monoclinic ordered TiSi0.875Ge0.125 [P2/m], neutral missing Ti atom (next to 8 Si and 4 Ti), 32 atoms per supercell, pure elements as reference by DFT-PBEsol (remark: doubtful: it includes the strain energy of another functional's geometry) => formation energy 1.9 eV
orthorhombic BiInSb2Te6 [Imm2], neutral missing Te atom (site 5 of 6), 30 atoms per supercell, pure elements as reference by SCAN (remark: doubtful: it includes the strain energy of another functional's geometry) => formation energy 1.5 eV
rhombohedral WSiC2 [R3m], neutral missing C atom (3-fold site), 28 atoms per supercell, pure elements as reference by DFT (LDA) (remark: doubtful: it includes the strain energy of another functional's geometry) => formation energy 1.2 eV
Li12WMoN8 [P-4m2], neutral N vacancy (next to 6 Li and 1 Mo), 44-atom cell, from the pure elements by PET-OMat-S (machine-learned potential) => formation energy 3.1 eV
tetragonal sodium octafluoroprotactinate(V) (Na3PaF8) [I4/mmm], neutral He at an interstitial site, 24 atoms per supercell, pure elements as reference by DFT-r2SCAN (remark: doubtful: it includes the strain energy of another functional's geometry) => formation energy 0.2 eV
antifluorite magnesium stannide [Fm-3m], neutral missing Mg atom, 24-site supercell, μ_Sn at the Sn-rich limit by DFT-PBEsol (remark: doubtful) => formation energy 1.0 eV
rhombohedral ordered Mg0.5Zn0.5O [R-3m], neutral Mg antisite on the Zn site, 28 atoms per supercell, pure elements as reference by DFT-PBEsol => formation energy -2.9 eV
TiSi3O8 [P2/m], neutral Si vacancy (site 1 of 2), 48-atom cell, from the pure elements by SevenNet-l3i5 (machine-learned potential) => formation energy 13.5 eV